Computed values

Task: estimate the rev-vdW-DF2 result for ZrCl₄ adsorbed on the clean Co(0001) surface (coverage 1.19 per nm², intact) (remark: the same calculation in r2SCAN+rVV10 missed its lab check).
Answer: E_ad (negative values indicate attraction to the surface) -2.18 eV

Task: estimate the rev-vdW-DF2//r2SCAN+rVV10 result for InMe3 adsorbed on GaN(0001), with NH2 on three in four of the top Ga atoms and NH3 on the rest (coverage 0.95 per nm², intact) (remark: not checked against measurements; the slab has an unscreened polarization field).
Answer: E_ad (negative values indicate attraction to the surface) -0.67 eV

Q: What does RPBE-D3//r2SCAN+rVV10 give for SiMe4 adsorbed on fluorinated monoclinic HfO2(-111), with 18.3 F per nm² (coverage 0.76 per nm², intact) (remark: not checked against measurements; the surface is metastable, as it has a lower form; a bond of the surface opens)?
A: The E_ad (negative values indicate attraction to the surface) is -0.37 eV.

Q: What does HSE06-D3//r2SCAN+rVV10 give for SiH4 adsorbed on AlN(10-10), with one OH on each top Al and one H on each top N (coverage 1.08 per nm², intact) (remark: not checked against measurements; the surface is metastable, as it has a lower form)?
A: The E_ad (negative values indicate attraction to the surface) is -0.35 eV.

Task: estimate the r2SCAN+rVV10//rev-vdW-DF2 result for AlBr₂I adsorbed on the (110) facet of Al₃Ti with Al as the terminating layer (remark: the same calculation in rev-vdW-DF2 missed its lab check).
Answer: adsorption energy, with more negative values meaning stronger binding -2.34 eV and energy of formation from Al(s), HBr(g), HI(g) and H₂(g) -5.37 eV

Q: What does optB88-vdW//rev-vdW-DF2 give for Al(CH3)2Cl adsorbed on Rh(111) (remark: the same calculation in rev-vdW-DF2 missed its lab check; some starts fell apart, so it may be short-lived)?
A: The adsorption energy, with more negative values meaning stronger binding is -1.91 eV and the energy of formation from Al(s), CH₄(g), HCl(g) and H₂(g) is -1.98 eV.

Q: What does rev-vdW-DF2 give for MoO₂Br(ads) on Mo(321) (remark: this method missed its lab check; some starts fell apart, so it may be short-lived)?
A: The adsorption energy, with more negative values meaning stronger binding is -6.86 eV and the energy of formation from Mo(s), HBr(g), H₂O(g) and H₂(g) is -5.14 eV.

Q: What does RPBE-D3//r2SCAN+rVV10 give for MeNH2 adsorbed on fluorinated α-Al2O3(0001), with 15.3 bridging F per nm² (coverage 0.73 per nm², intact) (remark: not checked against measurements)?
A: The E_ad (negative values indicate attraction to the surface) is -0.21 eV.

Q: What does r2SCAN+rVV10 give for atomic Cl adsorbed on fluorinated bixbyite In2O3(111), with 10.1 F per nm² (coverage 0.56 per nm²) (remark: not checked against measurements; distant slab atoms move, so it may depend on the cell's size; one of several forms of this termination)?
A: The E_ad (negative values indicate attraction to the surface) is -0.90 eV and the E_ads (vs. ½ Cl₂) is 0.41 eV.

Q: What does vdW-DF2 give for SiCl₂ adsorbed on the clean Ir(111) surface (coverage 0.98 per nm², intact) (remark: the same calculation in r2SCAN+rVV10 missed its lab check; at best metastable, as a reacted form is lower in r2SCAN+rVV10)?
A: The E_ad (negative values indicate attraction to the surface) is -2.46 eV.

Q: What does r2SCAN+rVV10 in VASP give for LaCp3 adsorbed on bare Cu(111) (coverage 1.14 per nm², intact) (remark: this method missed its lab check; at best metastable, as a reacted form is lower in r2SCAN+rVV10)?
A: The E_ad (negative values indicate attraction to the surface) is -1.31 eV.

Q: What does rev-vdW-DF2//r2SCAN+rVV10 give for hexafluorobutadiene adsorbed on bare InP(110) (coverage 0.68 per nm², intact) (remark: the same calculation in r2SCAN+rVV10 missed its lab check)?
A: The E_ad (negative values indicate attraction to the surface) is -1.04 eV.

Q: What does RPBE-D3//r2SCAN+rVV10 give for HexSH adsorbed on amorphous SiO2 with 4.1 F per nm² (coverage 0.69 per nm², intact) (remark: not checked against measurements; one small patch, and a learned potential made the glass; the surface is metastable, as it has a lower form)?
A: The E_ad (negative values indicate attraction to the surface) is -0.60 eV.

Task: estimate the rev-vdW-DF2 result for HfBr₄ over a complete fcc-hollow H adlayer on Ru(0001) (coverage 0.99 per nm², intact) (remark: not checked against measurements).
Answer: E_ad (negative values indicate attraction to the surface) -0.47 eV

Task: estimate the rev-vdW-DF2 result for AlBrCl₂ on the Al/Sc-terminated (111) surface of Al₃Sc (remark: this method missed its lab check).
Answer: adsorption energy, with more negative values meaning stronger binding -1.96 eV and energy of formation from Al(s), HBr(g), HCl(g) and H₂(g) -4.96 eV

Q: What does rev-vdW-DF2 give for the CO–TiSi₂(131) adsorption system (Strukturbericht C54 substrate, Si/Ti termination, Miller indices in the a < b < c setting) (remark: this method missed its lab check)?
A: The adsorption energy, with more negative values meaning stronger binding is -1.86 eV and the reaction energy to form it from the gases CH₄, H₂O and H₂ is 0.89 eV.

Task: estimate the RPA+rSE@PBEsol//r2SCAN+rVV10 result for H₂S adsorbed on F-terminated Si(100)-(2×1) with one F per dimer atom (coverage 0.85 per nm², intact) (remark: not checked against measurements).
Answer: E_ad (negative values indicate attraction to the surface) -0.31 eV

Task: estimate the r2SCAN+rVV10//rev-vdW-DF2 result for AlI adsorbed on the (110) facet of Al₃Ta with Al as the terminating layer (remark: the same calculation in rev-vdW-DF2 missed its lab check; the surface itself rearranges; some starts fell apart, so it may be short-lived).
Answer: adsorption energy, with more negative values meaning stronger binding -2.00 eV and energy of formation from Al(s), HI(g) and H₂(g) -1.15 eV

Task: estimate the optB88-vdW//rev-vdW-DF2 result for CH3N(CH3)CH2C(CH3)O adsorbed on Ni/Si-terminated NiSi(010) (axes b < a < c) (remark: the same calculation in rev-vdW-DF2 missed its lab check).
Answer: adsorption energy, with more negative values meaning stronger binding -2.97 eV and energy of formation from CH₄(g), H₂O(g), NH₃(g) and H₂(g) 2.37 eV

Task: estimate the vdW-DF2 result for iPrOH adsorbed on θ-TaN(0001), with a full layer of NH in the places of the next N (coverage 1.12 per nm², intact) (remark: not checked against measurements; an idealized termination).
Answer: E_ad (negative values indicate attraction to the surface) -0.40 eV

Q: What does r2SCAN+rVV10//rev-vdW-DF2 give for AlH2(EtCp) adsorbed on Al/Ir-terminated IrAl(110) (remark: the same calculation in rev-vdW-DF2 missed its lab check; a bond is so stretched that an adsorbate may be little more than its pieces; a pose with a barely broken bond is lower; some starts fell apart, so it may be short-lived)?
A: The adsorption energy, with more negative values meaning stronger binding is -3.84 eV and the energy of formation from Al(s), CH₄(g) and H₂(g) is 4.88 eV.

Task: estimate the RPA+rSE@PBEsol//r2SCAN+rVV10 result for AlMe2Cl adsorbed on bare β-Si3N4(0001) (coverage 0.67 per nm², intact) (remark: not checked against measurements; counts from the monomer, though the vapour can be largely dimers; the surface is metastable, as it has a lower form; at best metastable, as a reacted form is lower in r2SCAN+rVV10).
Answer: E_ad (negative values indicate attraction to the surface) -3.93 eV

Q: What does rev-vdW-DF2//r2SCAN+rVV10 give for NH3 adsorbed on hydroxylated MgO(111), with 13.1 bridging OH per nm² (coverage 1.09 per nm², intact) (remark: not checked against measurements)?
A: The E_ad (negative values indicate attraction to the surface) is -0.23 eV.

Task: estimate the rev-vdW-DF2 result for an adsorbed I atom on γ-TiAl(110) with Al termination (remark: this method missed its lab check).
Answer: adsorption energy, with more negative values meaning stronger binding -2.59 eV and reaction energy of formation from gaseous HI and gaseous H₂ -1.46 eV